Relaxed structures from a DFT study of Na on Zn's site at the Zn core of the 30° Shockley partial in ZnSe (F-43m)

They can include metastable forms and reference structures, such as a clean host or a free molecule. Learned potentials proposed many of the starting structures, and made any amorphous part.

The defect in the dipole's cell (NaSe288Zn287, net moment 1 μB), relaxed in r2SCAN:
576
Lattice="21.4935 -19.6491 0.9503 20.2659 19.6491 -1.1305 0 0 16.0278" pbc="T T T"
Se 11.008 9.386 -0.546
Zn 27.241 10.242 -0.511
Se 13.346 12.681 -0.453
Se 27.234 12.676 -0.479
Se 15.691 6.122 -0.383
Zn 24.963 6.963 -0.396
Se 17.988 9.388 -0.386
Se 24.937 9.405 -0.422
Zn 13.327 10.207 -0.447
Zn 20.302 10.211 -0.375
Se 20.312 12.664 -0.36
Zn 15.684 13.465 -0.383
Zn 22.627 13.496 -0.385
Zn 22.729 3.68 -0.256
Se 22.665 6.127 -0.341
Zn 18.006 6.933 -0.346
Se 22.668 15.947 -0.318
Zn 18.073 16.763 -0.285
Se 25.219 -0.435 -0.065
Zn 13.709 0.409 -0.058
Zn 20.598 0.406 -0.091
Zn 27.476 0.423 -0.1
Se 16.149 -3.69 0.137
Zn 18.44 -2.866 0.075
Zn 25.41 -2.892 0.112
Se 32.166 -0.455 0.095
Se 30.111 -3.706 0.215
Se 13.911 -6.969 0.33
Zn 30.153 -6.181 0.313
Zn 11.543 -2.88 0.285
Zn 32.438 -2.94 0.425
Zn 9.286 -6.17 0.538
Se 9.273 -3.746 0.599
Se 37.237 -3.729 0.629
Zn 4.721 -2.859 0.756
Se 39.747 -0.43 0.778
Se 4.838 -0.405 0.89
Zn 37.469 0.407 0.894
Zn 9.399 0.325 0.99
Zn 2.558 0.43 0.962
Se 37.6 2.871 1.081
Zn 5.124 3.682 1.199
Zn 33.154 3.811 1.316
Se 33.067 6.229 1.281
Zn 30.597 0.726 1.414
Se 9.819 2.777 1.359
Zn 7.521 6.908 1.397
Se 30.785 3.063 1.544
Se 12.168 6.057 1.529
Zn 28.42 7.012 1.485
Se 28.408 9.441 1.482
Zn 26.082 13.494 1.539
Zn 12.179 3.558 1.579
Se 26.135 6.147 1.605
Zn 14.483 6.901 1.606
Se 14.492 9.375 1.559
Se 21.467 9.393 1.626
Zn 16.815 10.191 1.614
Zn 23.775 10.221 1.588
Se 16.837 12.651 1.624
Se 23.772 12.666 1.609
Zn 19.157 13.481 1.648
Se 16.953 2.854 1.721
Zn 19.255 3.671 1.748
Zn 26.176 3.708 1.682
Se 19.188 6.123 1.664
Zn 21.494 6.944 1.66
Se 19.21 15.936 1.714
Zn 21.533 16.776 1.699
Se 23.902 2.854 1.757
Se 21.767 -0.421 1.931
Zn 17.143 0.406 1.908
Zn 24.049 0.41 1.922
Se 14.868 -0.425 1.953
Se 28.633 -0.434 1.975
Se 24.265 -16.767 2.106
Zn 19.641 -15.947 2.138
Se 19.615 -3.682 2.089
Se 26.609 -3.687 2.142
Zn 14.97 -2.871 2.132
Zn 21.917 -2.873 2.079
Se 19.71 -13.491 2.212
Se 26.667 -13.503 2.226
Zn 22.027 -12.674 2.19
Se 22.039 -10.216 2.21
Zn 24.359 -9.413 2.224
Se 24.341 -6.951 2.187
Se 17.377 -6.944 2.226
Zn 26.661 -6.158 2.231
Zn 19.683 -6.132 2.176
Zn 28.939 -2.918 2.199
Zn 15.127 -12.641 2.307
Se 29.024 -10.257 2.312
Se 15.103 -10.203 2.332
Zn 17.413 -9.39 2.251
Se 31.355 -6.941 2.336
Zn 12.745 -6.145 2.336
Se 12.696 -3.718 2.286
Na 33.787 0.402 2.288
Zn 31.343 -9.425 2.393
Zn 10.458 -9.399 2.486
Se 10.441 -6.971 2.527
Zn 33.671 -6.065 2.464
Se 33.691 -3.566 2.478
Zn 8.136 -2.873 2.614
Zn 36.125 -2.835 2.629
Se 5.829 -3.719 2.741
Se 36.312 -0.435 2.818
Zn 40.872 0.415 2.815
Se 8.245 -0.495 2.891
Zn 6.021 0.389 2.916
Se 1.403 -0.416 2.951
Zn 36.469 3.753 3.101
Se 6.278 2.844 3.205
Se 34.203 2.952 3.274
Zn 31.916 7.026 3.311
Zn 8.672 3.523 3.383
Se 8.679 6.04 3.404
Se 29.592 6.235 3.485
Zn 10.993 6.894 3.51
Se 11.006 9.379 3.457
Zn 13.321 10.22 3.539
Zn 27.241 10.243 3.498
Se 13.336 12.699 3.516
Se 27.233 12.676 3.529
Se 13.429 2.812 3.623
Zn 29.567 3.822 3.557
Se 15.688 6.112 3.618
Zn 24.964 6.964 3.612
Se 17.988 9.384 3.621
Se 24.938 9.405 3.586
Zn 20.303 10.208 3.631
Se 20.314 12.661 3.646
Zn 15.677 13.475 3.623
Zn 22.629 13.493 3.622
Se 27.334 2.888 3.704
Zn 15.732 3.65 3.698
Se 22.667 6.129 3.667
Zn 18.004 6.927 3.658
Se 22.669 15.943 3.69
Zn 18.063 16.771 3.723
Se 20.439 2.855 3.766
Zn 22.731 3.682 3.753
Se 11.413 -0.518 3.901
Se 18.312 -0.415 3.929
Zn 13.637 0.351 3.937
Zn 20.599 0.407 3.922
Zn 27.454 0.462 3.948
Se 25.211 -0.429 3.95
Se 20.787 -16.778 4.128
Zn 23.11 -15.948 4.112
Se 16.146 -3.684 4.143
Se 23.102 -3.684 4.098
Zn 18.439 -2.864 4.084
Zn 25.412 -2.886 4.128
Se 23.179 -13.489 4.19
Zn 25.506 -12.681 4.221
Zn 18.58 -12.648 4.225
Se 18.574 -10.2 4.249
Se 25.529 -10.216 4.233
Zn 20.886 -9.394 4.215
Se 20.856 -6.942 4.183
Se 27.858 -6.942 4.246
Zn 16.208 -6.128 4.231
Zn 23.168 -6.141 4.184
Se 30.191 -3.627 4.231
Se 16.271 -13.451 4.296
Zn 13.941 -9.393 4.345
Zn 27.858 -9.418 4.295
Se 13.91 -6.958 4.334
Zn 30.182 -6.118 4.319
Zn 11.549 -2.869 4.324
Se 11.624 -10.194 4.475
Zn 9.28 -6.156 4.55
Zn 32.533 -2.815 4.547
Se 9.263 -3.738 4.609
Se 37.226 -3.721 4.639
Zn 4.721 -2.865 4.766
Se 32.689 -0.371 4.785
Se 39.725 -0.423 4.815
Zn 37.425 0.406 4.803
Se 4.825 -0.411 4.904
Zn 2.551 0.431 4.967
Se 37.612 2.863 5.068
Zn 5.113 3.688 5.192
Zn 33.106 3.842 5.219
Se 33.057 6.257 5.314
Se 9.908 2.781 5.443
Zn 7.514 6.923 5.37
Zn 30.719 0.657 5.479
Se 30.769 3.036 5.532
Se 12.189 6.103 5.534
Zn 28.419 7.022 5.501
Se 28.407 9.448 5.495
Zn 26.09 13.5 5.548
Zn 12.215 3.631 5.583
Se 26.134 6.154 5.617
Zn 14.505 6.926 5.604
Se 14.495 9.395 5.553
Se 21.469 9.395 5.634
Zn 16.819 10.199 5.618
Zn 23.778 10.224 5.596
Se 16.838 12.657 5.625
Se 23.778 12.67 5.617
Se 16.949 2.856 5.724
Zn 26.168 3.717 5.704
Se 19.187 6.124 5.671
Zn 21.494 6.945 5.668
Zn 19.16 13.482 5.651
Se 19.213 15.936 5.716
Zn 21.535 16.777 5.705
Zn 10.301 0.319 5.816
Se 23.898 2.856 5.77
Zn 19.252 3.671 5.755
Se 21.767 -0.42 5.943
Zn 17.135 0.408 5.914
Zn 24.049 0.412 5.94
Se 14.858 -0.424 5.955
Se 28.663 -0.406 5.965
Se 24.259 -16.766 6.113
Zn 19.65 -15.947 6.142
Se 19.616 -3.68 6.097
Se 26.627 -3.678 6.149
Zn 14.978 -2.867 6.146
Zn 21.919 -2.871 6.088
Se 19.714 -13.491 6.219
Se 26.663 -13.497 6.225
Zn 22.031 -12.672 6.199
Se 22.045 -10.214 6.218
Zn 24.365 -9.408 6.233
Se 17.378 -6.941 6.232
Se 24.351 -6.945 6.195
Zn 19.684 -6.13 6.184
Zn 26.672 -6.149 6.239
Zn 28.952 -2.886 6.19
Zn 15.122 -12.634 6.306
Se 15.102 -10.196 6.341
Se 29.019 -10.248 6.308
Zn 17.413 -9.386 6.257
Se 31.354 -6.948 6.339
Se 12.709 -3.731 6.3
Zn 31.341 -9.432 6.396
Zn 12.749 -6.158 6.35
Zn 10.459 -9.4 6.496
Se 10.443 -6.973 6.532
Zn 33.689 -6.154 6.483
Se 33.732 -3.685 6.524
Zn 8.155 -2.871 6.642
Zn 36.082 -2.875 6.637
Zn 33.961 0.471 6.739
Se 5.843 -3.708 6.75
Se 36.228 -0.414 6.808
Zn 40.879 0.423 6.819
Se 8.214 -0.441 6.855
Zn 5.978 0.456 6.906
Se 1.405 -0.414 6.964
Zn 36.479 3.705 7.069
Se 6.283 2.89 7.201
Se 34.157 2.89 7.2
Zn 31.904 7.038 7.332
Zn 8.671 3.647 7.365
Se 8.669 6.116 7.396
Zn 29.571 3.817 7.535
Se 29.589 6.231 7.497
Zn 11.004 6.904 7.523
Se 11.009 9.386 7.466
Zn 27.244 10.241 7.515
Se 13.355 12.665 7.542
Se 27.236 12.675 7.54
Se 13.449 2.842 7.629
Se 15.691 6.124 7.625
Zn 24.965 6.966 7.625
Se 17.988 9.389 7.626
Se 24.939 9.407 7.596
Zn 13.333 10.195 7.555
Zn 20.303 10.211 7.637
Zn 15.684 13.476 7.627
Zn 22.629 13.495 7.628
Se 27.339 2.888 7.714
Zn 15.755 3.666 7.71
Se 22.667 6.13 7.676
Zn 18.006 6.933 7.667
Se 20.313 12.664 7.651
Se 22.67 15.945 7.695
Zn 18.074 16.765 7.726
Se 20.437 2.856 7.774
Zn 22.729 3.683 7.766
Se 18.31 -0.414 7.934
Zn 20.598 0.409 7.932
Se 11.466 -0.465 7.965
Se 25.23 -0.425 7.958
Zn 13.71 0.41 7.956
Zn 27.48 0.46 7.951
Se 20.79 -16.773 8.138
Zn 23.115 -15.945 8.124
Se 23.109 -3.683 8.104
Zn 18.44 -2.862 8.091
Zn 25.422 -2.882 8.133
Se 23.184 -13.487 8.2
Zn 18.562 -12.669 8.225
Zn 25.514 -12.684 8.232
Se 25.533 -10.217 8.242
Zn 20.879 -9.401 8.22
Se 20.856 -6.946 8.189
Zn 16.209 -6.13 8.238
Zn 23.169 -6.141 8.189
Se 16.15 -3.687 8.152
Se 30.203 -3.621 8.23
Se 16.248 -13.493 8.293
Se 18.565 -10.216 8.254
Zn 27.864 -9.426 8.307
Se 13.912 -6.962 8.348
Se 27.865 -6.945 8.255
Zn 30.188 -6.118 8.323
Zn 11.543 -2.879 8.3
Zn 13.94 -9.396 8.356
Se 11.62 -10.187 8.494
Zn 32.565 -2.891 8.527
Zn 9.287 -6.17 8.556
Se 9.274 -3.746 8.614
Se 37.233 -3.711 8.638
Zn 4.723 -2.86 8.769
Se 32.774 -0.403 8.77
Se 39.703 -0.424 8.802
Zn 37.416 0.417 8.822
Se 4.838 -0.406 8.905
Zn 9.4 0.325 9.002
Zn 2.559 0.43 8.979
Se 37.591 2.865 9.07
Zn 5.125 3.682 9.213
Zn 33.095 3.782 9.229
Se 33.066 6.204 9.302
Se 9.819 2.776 9.372
Zn 7.519 6.906 9.41
Zn 30.767 0.648 9.454
Se 30.768 3.017 9.524
Se 12.168 6.054 9.541
Zn 28.426 6.998 9.525
Se 28.409 9.43 9.509
Zn 12.179 3.556 9.591
Se 26.134 6.15 9.629
Zn 14.485 6.895 9.617
Se 14.494 9.367 9.568
Se 21.465 9.394 9.64
Zn 16.813 10.191 9.626
Zn 23.773 10.22 9.605
Se 16.836 12.654 9.633
Se 23.771 12.665 9.624
Zn 26.082 13.494 9.555
Se 16.952 2.856 9.736
Zn 26.177 3.713 9.717
Se 19.186 6.124 9.678
Zn 21.492 6.944 9.675
Zn 19.159 13.478 9.659
Se 19.211 15.935 9.724
Zn 21.535 16.775 9.711
Se 23.904 2.855 9.778
Zn 19.254 3.672 9.765
Se 21.774 -0.419 9.949
Zn 17.141 0.408 9.924
Zn 24.061 0.409 9.948
Se 14.866 -0.425 9.968
Se 28.713 -0.415 9.956
Se 24.266 -16.767 10.123
Zn 19.643 -15.947 10.144
Se 19.616 -3.682 10.102
Zn 14.969 -2.872 10.148
Zn 21.918 -2.871 10.091
Se 19.704 -13.493 10.223
Se 26.666 -13.503 10.24
Zn 22.024 -12.673 10.203
Se 22.041 -10.215 10.224
Zn 24.362 -9.408 10.238
Se 17.376 -6.949 10.24
Se 24.351 -6.945 10.2
Zn 19.682 -6.134 10.189
Zn 26.673 -6.147 10.243
Se 26.637 -3.676 10.153
Zn 28.968 -2.897 10.202
Zn 15.122 -12.654 10.31
Se 29.02 -10.259 10.324
Se 15.101 -10.216 10.346
Zn 17.41 -9.395 10.262
Se 31.351 -6.951 10.348
Se 12.695 -3.719 10.302
Zn 31.338 -9.434 10.405
Zn 12.743 -6.146 10.354
Zn 10.455 -9.399 10.515
Se 10.44 -6.972 10.549
Zn 33.69 -6.177 10.491
Se 33.741 -3.706 10.529
Zn 8.137 -2.873 10.629
Zn 36.088 -2.894 10.645
Se 5.829 -3.719 10.755
Se 36.261 -0.43 10.821
Zn 40.858 0.419 10.82
Zn 34.021 0.483 10.753
Se 8.247 -0.495 10.903
Zn 6.024 0.388 10.929
Se 1.389 -0.414 10.963
Zn 36.48 3.71 11.089
Se 6.278 2.843 11.218
Se 34.163 2.892 11.218
Zn 31.911 6.994 11.331
Zn 8.672 3.52 11.396
Se 8.677 6.036 11.416
Se 29.604 6.17 11.51
Zn 10.992 6.886 11.522
Se 11.005 9.369 11.468
Zn 27.238 10.241 11.517
Se 27.23 12.673 11.545
Se 13.427 2.811 11.637
Zn 29.608 3.739 11.591
Se 15.686 6.112 11.634
Zn 24.96 6.963 11.633
Se 17.985 9.384 11.633
Se 24.935 9.404 11.603
Zn 13.329 10.182 11.563
Zn 20.3 10.208 11.644
Se 13.354 12.652 11.552
Zn 15.682 13.468 11.637
Zn 22.627 13.493 11.635
Se 27.35 2.872 11.722
Zn 15.73 3.649 11.712
Se 22.663 6.128 11.683
Zn 18 6.927 11.672
Se 20.312 12.661 11.658
Se 22.668 15.943 11.702
Zn 18.072 16.76 11.737
Se 20.439 2.854 11.781
Zn 22.732 3.682 11.772
Se 11.411 -0.519 11.917
Se 18.311 -0.418 11.942
Zn 20.597 0.406 11.935
Se 25.256 -0.427 11.958
Zn 13.635 0.35 11.951
Zn 27.525 0.446 11.952
Se 20.777 -16.777 12.14
Zn 23.107 -15.948 12.125
Se 23.104 -3.686 12.106
Zn 18.437 -2.867 12.096
Zn 25.415 -2.885 12.131
Se 23.174 -13.49 12.204
Zn 18.563 -12.67 12.236
Zn 25.503 -12.683 12.235
Se 25.527 -10.217 12.247
Zn 20.877 -9.404 12.227
Se 20.852 -6.949 12.195
Zn 16.205 -6.135 12.245
Zn 23.165 -6.144 12.194
Se 16.145 -3.69 12.157
Se 30.208 -3.624 12.246
Se 16.249 -13.494 12.304
Se 18.563 -10.219 12.262
Zn 27.857 -9.42 12.309
Se 13.907 -6.971 12.349
Se 27.862 -6.943 12.26
Zn 30.187 -6.117 12.333
Zn 11.548 -2.87 12.339
Zn 13.937 -9.408 12.36
Se 11.623 -10.223 12.494
Zn 32.583 -2.888 12.525
Zn 9.276 -6.156 12.567
Se 9.261 -3.738 12.625
Se 37.228 -3.718 12.651
Se 32.804 -0.419 12.675
Zn 4.72 -2.865 12.779
Se 39.702 -0.428 12.815
Se 4.824 -0.411 12.914
Zn 37.414 0.407 12.863
Zn 2.551 0.431 12.973
Se 37.59 2.857 13.083
Zn 5.111 3.685 13.205
Zn 33.068 3.746 13.282
Se 33.065 6.174 13.313
Zn 7.511 6.916 13.383
Se 9.907 2.78 13.457
Se 12.187 6.101 13.549
Zn 28.422 7.001 13.505
Se 28.407 9.431 13.504
Se 30.784 2.889 13.578
Zn 12.214 3.629 13.598
Se 26.135 6.141 13.63
Zn 14.505 6.92 13.626
Se 14.496 9.388 13.585
Se 21.465 9.395 13.648
Zn 16.819 10.195 13.633
Zn 23.773 10.225 13.611
Se 16.84 12.654 13.64
Se 23.775 12.671 13.631
Zn 26.086 13.503 13.561
Se 16.946 2.854 13.738
Zn 26.184 3.701 13.724
Se 19.183 6.123 13.685
Zn 21.489 6.945 13.682
Zn 19.161 13.479 13.666
Se 19.215 15.934 13.731
Zn 21.536 16.777 13.717
Zn 10.3 0.319 13.832
Se 23.907 2.851 13.782
Zn 19.249 3.671 13.768
Se 21.774 -0.423 13.95
Zn 17.133 0.406 13.927
Zn 24.059 0.405 13.935
Zn 30.92 0.468 13.908
Se 14.855 -0.427 13.969
Se 28.699 -0.436 13.97
Se 24.256 -16.767 14.125
Se 19.615 -3.686 14.108
Zn 21.917 -2.875 14.097
Zn 19.642 -15.951 14.155
Se 19.701 -13.498 14.233
Se 26.66 -13.502 14.238
Zn 22.022 -12.679 14.213
Se 22.035 -10.221 14.231
Zn 24.356 -9.418 14.246
Se 17.373 -6.953 14.245
Se 24.338 -6.956 14.207
Zn 26.66 -6.166 14.248
Zn 19.679 -6.137 14.195
Se 26.605 -3.697 14.154
Zn 14.976 -2.87 14.159
Zn 28.924 -2.907 14.197
Zn 15.117 -12.664 14.325
Se 29.015 -10.257 14.321
Zn 17.405 -9.4 14.271
Se 12.707 -3.736 14.314
Se 15.096 -10.224 14.353
Zn 31.339 -9.446 14.407
Se 31.347 -6.965 14.353
Zn 12.746 -6.164 14.363
Zn 10.456 -9.41 14.507
Se 10.441 -6.982 14.544
Zn 33.685 -6.189 14.499
Se 33.732 -3.719 14.531
Zn 8.153 -2.87 14.657
Zn 36.083 -2.905 14.665
Zn 34.037 0.457 14.693
Se 5.841 -3.706 14.764
Zn 40.884 0.424 14.82
Se 8.213 -0.44 14.87
Se 36.26 -0.444 14.87
Zn 5.976 0.456 14.918
Se 1.408 -0.414 14.968
Zn 36.49 3.697 15.115
Se 6.282 2.889 15.214
Se 34.176 2.858 15.259
Zn 31.909 7.013 15.322
Zn 8.67 3.647 15.379
Se 8.669 6.116 15.41
Zn 29.607 3.796 15.538
Se 29.594 6.212 15.499
Zn 11.004 6.904 15.538
Se 13.448 2.841 15.644
Se 27.362 2.866 15.727
Zn 15.754 3.664 15.726
Se 20.436 2.853 15.784
Se 18.311 -0.417 15.945
Se 11.465 -0.465 15.98
Se 20.782 -16.774 16.149
Zn 23.109 -15.95 16.136
Se 23.099 -3.69 16.116
Se 23.177 -13.493 16.212
Zn 18.56 -12.673 16.248
Zn 25.508 -12.695 16.245
Zn 20.875 -9.406 16.235
Se 20.849 -6.951 16.203
Zn 23.162 -6.148 16.202
Se 16.246 -13.501 16.317
Se 18.561 -10.221 16.269
Se 25.52 -10.232 16.255
Zn 27.851 -9.452 16.321
Se 27.833 -6.979 16.268
Zn 16.208 -6.134 16.25
Zn 13.939 -9.404 16.366
Se 11.623 -10.207 16.494
